DFT results

According to r2SCANh, Sr5Ta2O10 (P21, No. 4) has a static dielectric constant ε_0 of 15.9.
According to B3LYP, Zn3BeS4 (R3m, No. 160) has a static dielectric constant ε_0 of 8.8.
According to r2SCANh, CaCN2 (calcium cyanamide) (R-3m, No. 166) has a static dielectric constant ε_0 of 7.3.
At the r2SCAN meta-GGA level, ZnAl2GeN4 (I-42m) shows a static dielectric constant ε_0 of 8.9.